When Cu<sub>2</sub>GaBTe<sub>4</sub> (space group I-42m) is calculated with r²SCAN+rVV10, the B<sub>0</sub> is 67 GPa.
When BaTi<sub>2</sub>As<sub>2</sub>O (space group P4/mmm) is calculated with r²SCAN, the B<sub>0</sub> is 81 GPa.
We ran r²SCAN on Mn7Ni2Al7 (space group Pmm2) and found that its B<sub>0</sub> is 100 GPa.
When silicon carbide (space group Pm-3n) is calculated with r²SCAN+rVV10, the B<sub>0</sub> is 180 GPa. In the lab, SiC (3C, F-43m) shows a bulk modulus of 227 GPa (Raman).
We ran r²SCAN+rVV10 on HgIn2SiSe4S2 (space group P-4) and found that its B<sub>0</sub> is 30 GPa.
When CdAl<sub>2</sub>B<sub>3</sub> (space group P-3m1) is calculated with r²SCAN, the B<sub>0</sub> is 97 GPa.
We ran LDA on Zr<sub>2</sub>GeAsSeS (space group P-4m2) and found that its B<sub>0</sub> is 128 GPa.
We ran r²SCAN+rVV10 on Ti6Sn4W3MoO32 (space group P1) and found that its B<sub>0</sub> is 147 GPa.
When BaPd<sub>3</sub>Si (space group Imma) is calculated with r²SCAN, the B<sub>0</sub> is 94 GPa.
When CdIn<sub>4</sub>P<sub>4</sub>Se (space group R3m) is calculated with r²SCAN+rVV10, the B<sub>0</sub> is 67 GPa.
When Zr<sub>2</sub>PS<sub>2</sub> (space group R-3m) is calculated with r²SCAN+rVV10, the B<sub>0</sub> is 52 GPa.
We ran r²SCAN on KMo2O4 (space group P-1) and found that its B<sub>0</sub> is 92 GPa.
We ran r²SCAN on pentatungsten trisilicide (space group I4/mcm) and found that its B<sub>0</sub> is 288 GPa.
We ran r²SCAN on Fe<sub>5</sub>Ge<sub>4</sub> (space group I4/m) and found that its B<sub>0</sub> is 113 GPa.
We ran r²SCAN+rVV10 on CuSn2S4 (space group P4332) and found that its B<sub>0</sub> is 74 GPa.
We ran r²SCAN on NbO2Cl (space group P4/n) and found that its B<sub>0</sub> is 40 GPa.
We ran r²SCAN on YNi<sub>4</sub>Sn (space group F-43m) and found that its B<sub>0</sub> is 149 GPa.
We ran r²SCAN on Sr<sub>2</sub>InN (space group Cmcm) and found that its B<sub>0</sub> is 39 GPa.
When Th<sub>6</sub>Pt<sub>4</sub>Sn<sub>3</sub> (space group I4/mcm) is calculated with r²SCAN, the B<sub>0</sub> is 88 GPa.
When Ru<sub>8</sub>PdPt (space group R3m) is calculated with r²SCAN, the B<sub>0</sub> is 308 GPa.
When CuInZrS<sub>3</sub> (space group Pnma) is calculated with r²SCAN, the B<sub>0</sub> is 40 GPa.
When KGdHfO<sub>4</sub> (space group Cmcm) is calculated with r²SCAN, the B<sub>0</sub> is 149 GPa.
When Nb<sub>2</sub>MnFeSi<sub>2</sub> (space group P2<sub>1</sub>/m) is calculated with r²SCAN, the B<sub>0</sub> is 181 GPa.
When RbK2Sc9Te12 (space group P-31m) is calculated with r²SCAN+rVV10, the B<sub>0</sub> is 45 GPa.